Calculated properties

Task: estimate the DFT (r2SCAN) result for La5Ni2Cu (I4/mcm).
Answer: Cu NQCC (absolute value) 3.93 MHz and highest-frequency Cu NQR line 1.97 MHz

Q: What does DFT (r2SCAN) give for rhombohedral La3Ir7Ga2 (No. 166)?
A: The interband imaginary permittivity ε″ at 3 eV is 14 and the interband imaginary permittivity ε″ at 5 eV is 8.7.

Q: What does DFT (r2SCAN) give for orthorhombic Y4NiRh3 (No. 47)?
A: The ρλ along the worst axis is 17.9 ×10⁻¹⁶ Ω m².

Task: estimate the r2SCAN+rVV10 shifted to the HSE06 gap result for La2AuGaTe5 (Cmc21).
Answer: index of refraction along a at a wavelength of 589 nm 3.96, refractive index along the b axis at 589 nm 4.14 and n_c(589 nm) 3.99

Q: What does DFT (r2SCAN) give for SmPtSn (P-62m)?
A: The cell volume per atom is 22 A^3/atom.

Task: estimate the r2SCAN+rVV10 result for orthorhombic BaY2Te4 (No. 62).
Answer: K_0 44 GPa

Q: What does DFT (r2SCAN) give for Ag2Au9Zn (P4/mmm)?
A: The mean interband ε″ (800–2500 nm) is 20.

Task: estimate the DFT (r2SCAN) result for monoclinic Li4Hg4In3 (No. 10).
Answer: density of states at the Fermi level with spin-orbit coupling 0.32 per eV per atom